Simulation summary

| Compound | Symmetry | Case | Method | Remark | Result |
|---|---|---|---|---|---|
| Ba2Pb(TeO3)3 | No. 143 | - | HSE06 | - | calculated band gap 3.06 eV |
| Ho3Tm2S6 | No. 12 | - | r2SCAN | - | density 7.07 g/cm³; energy above competing phases 4 meV/atom; states at Fermi level 0.35 per eV per atom |
| NiCuAl3 | No. 63 | - | r2SCAN | - | density 4.81 g/cm³; cohesive energy 4.30 eV/atom; states at Fermi level 0.227 per eV per atom |
| FeCo2Be | No. 123 | - | r2SCAN | - | net moment 0.00 μB per atom |
| (211)-oriented LiNi4Be3 surface | No. 229 | spin-unpolarized | r2SCAN | - | work function 4.01 eV |
| Mg3Ta6O11 | No. 164 | - | r2SCAN, at 300 K with vibrations | - | volume at 300 K with vibrations by r2SCAN 11.91 Å³ per atom |
| Ca122 | No. 164 | - | r2SCAN | - | net moment 0.00 μB per atom |
| lithium gallate | No. 8 | - | r2SCAN | - | energy of formation -2.19 eV per atom |
| (100)-oriented LiCaO surface | No. 131 | - | r2SCAN | perhaps lowered by a distortion | surface energy 0.36 J/m² |
| Ag2Bi4O6(CO3) | No. 42 | - | optB86b-vdW | - | net moment 0.00 μB per atom |
| AlCr2Nb3O12 | No. 13 | - | r2SCAN | - | shear modulus 88 GPa; Young's modulus 233 GPa |
| LuBiTeO6 | No. 19 | - | HSE06 | - | calculated least direct gap 4.67 eV |
| NiSn(BO3)2 | No. 148 | - | r2SCAN+U | the magnetic order is undecided | net moment 0.20 μB per atom |
| Ag2MgSnS4 | I-42m | - | r2SCAN | - | net moment 0.00 μB per atom |
| SrSc2Se4 | No. 62 | temperature: 300 | r2SCAN+rVV10 | - | lattice thermal conductivity in its best direction at 300 K by the Boltzmann equation in r2SCAN 5.05 W/(m K); mean lattice thermal conductivity with one isotope of each element at 300 K by the Boltzmann equation in r2SCAN 3.29 W/(m K); share of the heat-carrying phonons' scattering that is by four-phonon collisions at 300 K by the Boltzmann equation in r2SCAN 7.7 %; free path beyond which half of the heat is carried at 300 K by the Boltzmann equation in r2SCAN 20.8 nm; lattice thermal conductivity along a at 300 K by the Boltzmann equation in r2SCAN 2.23 W/(m K); lattice thermal conductivity along b at 300 K by the Boltzmann equation in r2SCAN 5.05 W/(m K) |
| (111)-oriented CsXeF5 surface | No. 62 | - | r2SCAN+rVV10 | - | surface energy 0.26 J/m² |